{"formula": "BaC2", "sg": "C2/m", "case": "on the lattice of CaC2", "xc": "DFT (PBEsol)", "hole eff. mass (directional harmonic avg.) [m₀]": 1.139}
{"formula": "C22H15F2O6P", "sg": "P1", "xc": "PBEsol+D3(BJ)", "remark": "doubtful", "hole eff. mass (directional harmonic avg.) [m₀]": 2.946}